First-principles data

C₂H₉N₂⁺(aq), singlet, protonated at amine N; ligand, in any protonation state: ethylenediamine | B3LYP-D4/C-PCM with 12 explicit outer waters | average hydrogen-bond number ⟨NHB⟩ (donor: solute, acceptor: outer waters): 3.3 | mean number of HOH···solute hydrogen bonds from the outer waters: 1
aqueous C4H6O6, singlet, protonated at alcohol O ×2 and carboxyl O ×2; ligand, in any protonation state: L-tartrate | B3LYP-D4/C-PCM with 12 explicit outer waters | average hydrogen-bond number ⟨NHB⟩ (donor: solute, acceptor: outer waters): 3.3 | mean number of HOH···solute hydrogen bonds from the outer waters: 5
CH₃S⁻(aq), singlet; ligand, in any protonation state: methanethiolate | B3LYP-D4/C-PCM with 12 explicit outer waters (remark: a structure keeps a stray imaginary mode) | average hydrogen-bond number ⟨NHB⟩ (donor: solute, acceptor: outer waters): 0.0 | mean number of HOH···solute hydrogen bonds from the outer waters: 4.7
C₆H₆O₃ in aqueous solution, singlet, protonated at phenolic O; ligand, in any protonation state: maltolate | B3LYP-D4/C-PCM with 12 explicit outer waters | average hydrogen-bond number ⟨NHB⟩ (donor: solute, acceptor: outer waters): 1 | mean number of HOH···solute hydrogen bonds from the outer waters: 3.3
aqueous Br⁻, singlet | B3LYP-D4/C-PCM with 12 explicit outer waters | average hydrogen-bond number ⟨NHB⟩ (donor: solute, acceptor: outer waters): 0.0 | mean number of HOH···solute hydrogen bonds from the outer waters: 4.3
C₄H₄O₄²⁻ anion in an aqueous medium, singlet; ligand, in any protonation state: succinate | B3LYP-D4/C-PCM with 12 explicit outer waters | average hydrogen-bond number ⟨NHB⟩ (donor: solute, acceptor: outer waters): 0.0 | mean number of HOH···solute hydrogen bonds from the outer waters: 9.7
aqueous C6H14NO3⁻, singlet, protonated at alcohol O ×2; ligand, in any protonation state: triethanolamine | B3LYP-D4/C-PCM with 12 explicit outer waters | average hydrogen-bond number ⟨NHB⟩ (donor: solute, acceptor: outer waters): 0.0 | mean number of HOH···solute hydrogen bonds from the outer waters: 6
C₄H₆O₄ in aqueous solution, singlet, protonated at carboxyl O ×2; ligand, in any protonation state: succinate | B3LYP-D4/C-PCM with 12 explicit outer waters | average hydrogen-bond number ⟨NHB⟩ (donor: solute, acceptor: outer waters): 2 | mean number of HOH···solute hydrogen bonds from the outer waters: 4
aqueous C10H13N2O8³⁻, singlet, protonated at amine N; ligand, in any protonation state: ethylenediaminetetraacetate | B3LYP-D4/C-PCM with 12 explicit outer waters | average hydrogen-bond number ⟨NHB⟩ (donor: solute, acceptor: outer waters): 0.0 | mean number of HOH···solute hydrogen bonds from the outer waters: 12.7
C₃H₄N₂ in aqueous solution, singlet, protonated at ring N; ligand, in any protonation state: pyrazole | B3LYP-D4/C-PCM with 12 explicit outer waters | average hydrogen-bond number ⟨NHB⟩ (donor: solute, acceptor: outer waters): 1 | mean number of HOH···solute hydrogen bonds from the outer waters: 2
C₂H₄NO₂⁻(aq), singlet, protonated at amide N; ligand, in any protonation state: acetohydroxamate | B3LYP-D4/C-PCM with 12 explicit outer waters | average hydrogen-bond number ⟨NHB⟩ (donor: solute, acceptor: outer waters): 0.7 | mean number of HOH···solute hydrogen bonds from the outer waters: 5.7
C₅H₈NO₄⁻(aq), singlet, protonated at amine N; ligand, in any protonation state: L-glutamate | B3LYP-D4/C-PCM with 12 explicit outer waters | average hydrogen-bond number ⟨NHB⟩ (donor: solute, acceptor: outer waters): 2 | mean number of HOH···solute hydrogen bonds from the outer waters: 7.7
C₃H₃N₂⁻(aq), singlet; ligand, in any protonation state: imidazole | B3LYP-D4/C-PCM with 12 explicit outer waters | average hydrogen-bond number ⟨NHB⟩ (donor: solute, acceptor: outer waters): 0.0 | mean number of HOH···solute hydrogen bonds from the outer waters: 4
C₇H₆N₂ in aqueous solution, singlet, protonated at ring N; ligand, in any protonation state: benzimidazole | B3LYP-D4/C-PCM with 12 explicit outer waters | average hydrogen-bond number ⟨NHB⟩ (donor: solute, acceptor: outer waters): 1 | mean number of HOH···solute hydrogen bonds from the outer waters: 1.7
NO₂⁻(aq), singlet; ligand, in any protonation state: nitrite | B3LYP-D4/C-PCM with 12 explicit outer waters | average hydrogen-bond number ⟨NHB⟩ (donor: solute, acceptor: outer waters): 0.0 | mean number of HOH···solute hydrogen bonds from the outer waters: 5
aqueous C6H8O7, singlet, protonated at alcohol O and carboxyl O ×3; ligand, in any protonation state: citrate | B3LYP-D4/C-PCM with 12 explicit outer waters | average hydrogen-bond number ⟨NHB⟩ (donor: solute, acceptor: outer waters): 3 | mean number of HOH···solute hydrogen bonds from the outer waters: 5.7